Calculated properties

Calculations on Zr<sub>3</sub>TiN<sub>4</sub> in R-3m, no. 166 with r2SCAN meta-GGA yield an optical dielectric constant (real part, 633 nm) of -13 and an imaginary part of the relative permittivity at 633 nm of 2.1.